DFT (r2SCAN) gives Sc2TaRh5B2 (P4/mbm, no. 127) a 450 nm reflectance of 49 %, a 550 nm reflectance of 47 %, a 633 nm reflectance of 47 % and a 650 nm reflectance of 47 %.

r2SCAN shifted to the HSE06 gap predicts that K2BiIO6 (Fm-3m, no. 225) has a long-wavelength refractive index of 2.07, a high-frequency relative permittivity of 4.30, an optical constant n at 589 nm of 2.16, an optical absorption edge at 1 μm⁻¹ (direct transitions only) of 3.49 eV, a calculated onset energy in excess of the band gap Eg of 1.33 eV and an optical absorption edge at 10 μm⁻¹ (direct transitions only) of 3.88 eV.

r2SCAN+rVV10 shifted to the HSE06 gap gives Cs5Tc2N6 (C2/c, no. 15) a long-wavelength refractive index of 2.17, a high-frequency relative permittivity of 4.72, an optical constant n at 589 nm of 2.35, a long-wavelength birefringence of 0.224, a refractive-index anisotropy at 589 nm of 0.413 and an optical absorption edge at 1 μm⁻¹ (direct transitions only) of 1.46 eV.

DFT (r2SCAN) gives ScMg2Ru (Immm) a mean net atomic charge of Sc from Bader analysis of 1.38 e, a mean net atomic charge of Mg from Bader analysis of 1.36 e and a mean net atomic charge of Ru from Bader analysis of -4.09 e.

r2SCAN + SOC predicts that KSc(SeO3)2 (Pnma, no. 62) has a hole-band spin splitting of 0.00 meV, an α (VB spin splitting) of 0.00 eV Å, a conduction band spin-splitting energy of 0.00 meV and a spin-splitting strength α in the conduction band of 0.00 eV Å.

DFT (r2SCAN) predicts that Y2Au3Al4Si2 (Cmmm) has an Y 4d electron count per atom (filled states) of 2.2, a band center ε_4d − EF of occupied Y states of -2.50 eV, an Au 5d electron count per atom (filled states) of 9.5, a band center ε_5d − EF of occupied Au states of -6.13 eV, an Al 3p electron count per atom (filled states) of 2.3 and a band center ε_3p − EF of occupied Al states of -3.81 eV.

r2SCAN+rVV10 predicts that GeVTe3 (R-3) has a ⟨V_Bader⟩(Ge) of 19.5 Å³, a ⟨V_Bader⟩(V) of 12.6 Å³ and a ⟨V_Bader⟩(Te) of 36.3 Å³.

DFT (r2SCAN) gives Ta2Ni3Pt2 (C2/m, no. 12) a Ta 5d electron count per atom (filled states) of 4.0, a band center ε_5d − EF of occupied Ta states of -3.50 eV, a Ni 3d electron count per atom (filled states) of 8.8, a band center ε_3d − EF of occupied Ni states of -2.26 eV, a Pt 5d electron count per atom (filled states) of 8.9 and a band center ε_5d − EF of occupied Pt states of -4.29 eV.

DFT (r2SCAN) predicts that 155Gd Mössbauer spectroscopy of KGdGe2O6 (C2/c, no. 15) has a Gd Mössbauer isomer shift with respect to a source in SmPd3 of 0.50 mm/s, a quadrupole coupling eQV_zz at the Gd site of 6.43 mm/s, a principal EFG component Vzz at the Gd site of 14.6 ×10²¹ V/m² and a quadrupole asymmetry parameter for gadolinium of 0.15.

DFT (r2SCAN) predicts that SrAsH (R3m) has a volume of 22.4 Å³/atom.

DFT (r2SCAN) gives Ni2SnP (Pnma, no. 62) a mean net atomic charge of Ni from Bader analysis of -0.06 e, a mean net atomic charge of Sn from Bader analysis of 0.43 e and a mean net atomic charge of P from Bader analysis of -0.31 e.

DFT (r2SCAN) gives YNi4Zn (F-43m, no. 216) a formation energy of -0.34 eV per atom.

r2SCAN + SOC gives CsAcO2 (R-3m, no. 166) a hole-band spin splitting of 0.00 meV, an α (VB spin splitting) of 0.00 eV Å, a conduction band spin-splitting energy of 0.00 meV and a spin-splitting strength α in the conduction band of 0.00 eV Å.

r2SCAN+rVV10 gives Tl2Ca2USe6 (C2/m) an energy above hull (E_hull) of 76 meV/atom, an E_coh per atom of 4.21 eV per atom, a D_calc of 5.95 g/cm3 and a formation energy with SOC of -1.351 eV per atom.

DFT (r2SCAN) predicts that K3ScCr2Se6 (C2/m, no. 12) has an unsigned quadrupole coupling constant (QCC) of Cr of 0.443 MHz and a Cr NQR frequency ν_NQR (highest line) of 0.224 MHz.

r2SCAN+rVV10 gives SrPdSb3 (Pbcm) a mean net atomic charge of Sr from Bader analysis of 1.37 e, a mean net atomic charge of Pd from Bader analysis of -0.47 e and a mean net atomic charge of Sb from Bader analysis of -0.30 e.